formula & symmetry & functional & result \\
\hline
TiP2O7 & P-1 & r2SCAN+rVV10 & atomic volume 12.8 Å3/atom \\
Rb$_2$CuVTe$_2$Se$_2$ & C2/c & HSE06 hybrid DFT & calculated direct gap E$_g$^dir 1.79 eV \\